Simulation summary

a-As2Se3, reaction As-As + HF → As-F + H-As of one molecule with one As-As bond, at one 2.57 Å bond picked for a low product, with the attacked As bonded to 2 Se and 1 As, and the leaving As to 2 Se and 1 As at angles of 97° and 98° to the bond, with the molecule beside it, before it reacts
functional: r²SCAN+rVV10
remark: a learned potential made the glass
distance from the attacked As to the leaving As: 2.54 Å
distance from the attacked As to the molecule's F: 2.95 Å
distance from the molecule's F to the transferred H: 0.97 Å
distance from the leaving As to the transferred H: 6.16 Å

wurtzite AlN in P6_3mc, Ru_{Al} center, charge -1, spin 1, about C3v symmetry, nucleus: Al with 4 N at 1.88 to 1.90 Å, 5.41 Å from the atom with the most spin, mean of 3 alike
functional: r²SCAN on HSE06 geometries
remark: the ground state is unsure; the isotropic part lacks core polarization
isotropic ²⁷Al hyperfine coupling a: 1.22 MHz
axial ²⁷Al hyperfine coupling b (A∥ = a + 2b): 0.16 MHz

fcc Au, gold-vacancy-assisted migration of gold-site tin, path: the lowest for long-range travel
functional: DFT (r2SCAN)
remark: a rival form or path lies close; the same calculation in PBEsol missed its lab check
migration volume (positive if pressure raises the barrier): 2.9 Å³
slope of the migration barrier with tensile biaxial strain in the (111) plane (minimum over orientations): -23 meV/%
slope of the migration barrier with tensile biaxial strain in the (111) plane (maximum over orientations): 0 meV/%
slope of the migration barrier with tensile strain under uniaxial stress along [100] (minimum over orientations): -41 meV/%
slope of the migration barrier with tensile strain under uniaxial stress along [100] (maximum over orientations): 18 meV/%

a Si dangling bond (backed by three C) with B in place of the Si near the interface of SiO2 on the polar faces of 4H-SiC (model 3), 0.7 Å into the 4H-SiC from interface 1, the Si face, (0001), of 4H-SiC against SiO2
functional: DFT (r2SCAN)
remark: one site in one model; not checked against measurements
passivation reaction energy (negative if exothermic) exchanging atoms with α-rhombohedral B and Si (Fermi level at mid-gap of 4H-SiC): -0.34 eV

amorphous indium-gallium oxide (2:1 In:Ga), O atom (bonded to 4 In; 3.65 Å from the defect) at an O vacancy (charge 0; the missing O was bonded to 2 In and 2 Ga; nearest metals Ga at 1.6 Å, In at 2.1 Å, Ga at 2.2 Å, In at 2.4 Å and Ga at 3.4 Å)
functional: DFT (r2SCAN)
remark: not checked against measurements; a learned potential made the glass; the structure isn't a minimum in HSE06; with the core hole its sign may differ
initial-state O 1s binding-energy shift (relative to its element's mean in the defect-free film): 0.26 eV
initial-state O 1s binding-energy shift (relative to the same atom without the defect): -0.10 eV

the reaction 4 Ti(CH3)Cl3(g) + 3/2 N2H4(g) → TiN(s) + 3 TiCl4(g) + 4 CH3(g) + 2 NH3(g)
functional: rev-vdW-DF2
remark: this method missed its lab check, putting depositions too far uphill
electronic reaction energy: 1.34 eV
reaction free energy with each gas at 1 bar (200 °C): -1.06 eV
reaction free energy with each gas at 1 bar (300 °C): -1.47 eV
reaction free energy with each gas at 1 bar (400 °C): -1.89 eV

initially bare rutile SnO2(110), after replacing 3.1 O per nm² by S, reaction O(surface) + H2S(g) → S(surface) + H2O(g), A = 1.29 nm² per surface cell
functional: RPBE//r²SCAN+rVV10
remark: not checked against measurements; sensitive to the slab's thickness
mean reaction energy (from zero up to this coverage): -0.40 eV
mean reaction energy (from 2.3 per nm² up to this coverage): -0.21 eV

gaseous GaH2(hmds), name: (bis(trimethylsilyl)amido)dihydridogallium
functional: B2GP-PLYP-D3(BJ)//ωB97X-D3(BJ)
vertical ionization energy: 8.87 eV